First-principles data

| formula | system | theory | remark | result |
|---|---|---|---|---|
| Ru(0001) with 4.0 Cl per nm² on its terrace | etch step *RuO3 + *Cl → RuO3Cl(g) (the Ru is an adatom, and takes Cl from the terrace), 1.01 nm² cell | RPBE//r2SCAN+rVV10 | not checked against measurements; a higher saddle may lie on the way; a lower path may exist; the open-shell product is less sure | E_a,overall (largest rise from any state to a later one, incl. desorption) 3.95 eV |
| ZrO2(-111) (monoclinic phase, bare surface) | etch step *Zr + *OH + HF(g) → *Zr-F + H2O(g) (HF turning OH into H2O; once the site has reacted with 1 HF), surface area of 1.33 nm² per cell | rev-vdW-DF2//r2SCAN+rVV10 | not checked against measurements; no saddle was found; the barrier from the intact adsorbed state is unknown | E_a,overall (largest rise from any state to a later one, incl. desorption) 0.69 eV |
| β-Si3N4(0001) with 6.0 NH2 and 6.0 NH per nm² | reaction N-TaCl4* + NH3 → N-TaCl3(NH2)* + HCl (co-reactant's ligand exchange; following N-H* + TaCl5 → N-TaCl4* + HCl; the grafted Ta is bonded to one N of the surface; one surface proton has also moved), 1.50 nm² cell | ωB97M-V//r2SCAN+rVV10 | r2SCAN+rVV10 missed its lab check on barriers; other bonds change too; the saddle may be that of another motion | E_a,overall incl. desorption (largest energy increase from any state to a later one) 1.84 eV |
| Pt(111) with 0.9 Cl/nm² on the terrace | etch step *PtCl2 + *Cl → PtCl3(g) (the Pt is an adatom, and takes Cl from the terrace), surface area of 1.07 nm² per cell | r2SCAN+rVV10 | not checked against measurements; a higher saddle may lie on the way; its electronic state is in doubt; the open-shell product is less sure | E_a,overall (largest rise from any state to a later one, incl. desorption) 4.45 eV |
| S migration toward the interior of θ-CuAl2 at its Al-terminated (001) surface | 1.4 S atoms/nm², from its most stable site on the surface to that 2.15 to 5 Å deep | BEEF-vdW on rescaled rev-vdW-DF2 geometries | not checked against measurements | ZPE-uncorrected overall barrier 3.67 eV |
| N out-diffusion at Si-terminated NiSi2(111) | nitrogen at 2.0 atoms per nm², moving from its lowest energy minimum at depths of 2.58 to 5.16 Å to its lowest at depths up to 2.58 Å | BEEF-vdW on rescaled rev-vdW-DF2 geometries | not checked against measurements; a whole plane shifted sideways, so it may depend on the slab's size; a lower minimum on the inner side makes the barrier from there higher | ZPE-uncorrected overall barrier 0.40 eV |
| inward diffusion of C at the Ni/Si-terminated NiSi(111) surface | axes b < a < c, 1.3 C atoms/nm², from its most stable site on the surface to that up to 2.15 Å deep | rev-vdW-DF2 | not checked against measurements; the saddle leads to a state with a displaced host atom | ZPE-uncorrected overall barrier 1.63 eV; ΔE_ZPE (transition state minus initial state) -0.05 eV; prefactor of the rate constant at 300 °C 1.1e+13 s⁻¹ |
| bare Ir(111) | reaction F* + BF2* → BF3 (ligand's removal by a reducing agent's fragment; following BF3 → BF2* + F*; the grafted B is bonded to one Ir of the surface), 1.02 nm² cell | rev-vdW-DF2//r2SCAN+rVV10 | not checked against measurements; no saddle was found | E_a,overall incl. desorption (largest energy increase from any state to a later one) 0.18 eV |